Simulation summary

1. Cs2Pd2PtS4 in Fmmm: SCAN (remark: doubtful) hole mass (harmonic mean over directions) 3.587 m_e
2. In3GaN4 in P3m1, +1% biaxial strain in the (0001) plane: DFT-r2SCAN theoretical smallest direct gap 0.259 eV